Computed values

1. Mn6Co5Ni intermetallic in Immm, No. 71: SevenNet-0 (machine-learned potential) volume per atom 12.3 Å3/atom